According to HSE06, a neutral P vacancy defect (VP) in monoclinic La₆SiP₂Se₃ [C2/m] (36-site supercell, all Δμ = 0 relative to the elemental phases) (remark: doubtful: it includes the strain energy of another functional's geometry) has a ΔEf of 4.24 eV.

At the HSE06 level, the monoclinic Ca₅S₄Se(100) surface [C2/m] (slab thickness = 11.6 Å) shows a nearest-neighbor distance averaged over all atoms of 2.706 Å, an extent of the slab's atomic coordinates along the surface normal of 10.39 Å and a minimum distance between any two atoms of 2.577 Å.

According to SevenNet-0 (machine-learned potential), substitutional S on the As site (SAs) in tetragonal B₃As₂Sb [I4̄m2] (1 in every 10 substituted) has an energy of substitution of 0.12 eV.

At the HSE06 level, substitutional Bi on the Sr site (BiSr) in tetragonal BaSr₂AlO₄F [I4/mcm] (1 in every 8 substituted) shows a length of lattice vector a of 6.955 Å, a c of 11.18 Å, a mean dopant-site bond length (CN = 8) of 2.725 Å and a volume change per atom of 1.363 %.

At the r2SCAN level, monoclinic SnPbSi₄Ge₆ [C2] shows a hole effective mass mh* harmonically averaged over directions of 0.094 mₑ, a Voigt–Reuss–Hill shear modulus of 50.33 GPa, a Young's modulus (Voigt–Reuss–Hill average) of 121.8 GPa, a SnSi₂Ge₃–PbSi₂Ge₃ mixing energy (C2221 endmembers as reference) of 0.961 meV per atom, a VRH Poisson's ratio of 0.211 and an aggregate compressional wave velocity VP of 5.197 km s⁻¹.

At the PBEsol level, N substituting for O (site 2 of 2) in BaSnO3 [I4/mcm] (1 in 18) shows a length of lattice vector a of 5.844 Å, a c of 8.276 Å, a mean dopant-site bond length (CN = 2) of 2.081 Å and a volume change per atom of 0.694 %.

According to PBEsol+DMFT, orthorhombic Zr₄VC₂N₃ [Imm2] has a largest long-lived d-shell local moment in the paramagnetic state of 0.439 μB and a maximum equal-time d-shell moment of 1.848 μB.

According to HSE06, a neutral O vacancy defect (VO) (site 1 of 3) in tetragonal Ba₃LaTi₄O₁₂ [P4/mmm] (40-site supercell, all Δμ = 0 relative to the elemental phases) (remark: doubtful: it includes the strain energy of another functional's geometry) has a ΔEf of 6.10 eV.

At the r²SCANh level, orthorhombic CuAgHgSiSe₂Te₂ [Aem2] shows a calculated band gap of 1.20 eV.

At the r2SCAN level, substitutional Sr on the Ba site (SrBa) in orthorhombic BaCd₂ [Imma] (1 in every 8 substituted) shows an electronic DOS in a window of about ±0.4 eV centered on the Fermi energy of 0.732 states/eV per atom.

At the r2SCAN level, Zn substituting for Mg in MgRh2Si [P4/mmm] (1 in 8) shows an electronic DOS in a window of about ±0.4 eV centered on the Fermi energy of 0.327 states/eV per atom.

According to r2SCAN, the β-bismuth ferrite(100) surface (slab thickness = 11.1 Å) (remark: not the ground state; doubtful: the result may have an error that comes from the set-up or the analysis) has a highest spin magnetic moment among all atomic sites of 4.058 μB.

According to rSCAN, substitutional H on the O site (HO) (site 1 of 4) in orthorhombic HfW₂TiO₈ [Cmm2] (x_H = 12.5%) has an electronic DOS in a window of about ±0.4 eV centered on the Fermi energy of 0.370 states/eV per atom.

At the HSEsol level, Zr2InN [P63/mmc] shows an electronic DOS in a window of about ±0.4 eV centered on the Fermi energy of 0.305 states/eV per atom.

At the PBEsol level, substitutional Ge on the Ni site (GeNi) in perovskite LaNiO₃ [R3̄c] (1 in every 8 substituted) shows an electronic DOS in a window of about ±0.4 eV centered on the Fermi energy of 0.338 states/eV per atom.

According to r2SCAN, orthorhombic ScNiAl₂ [Cmcm] has a V/N of 15.8 Å³/atom.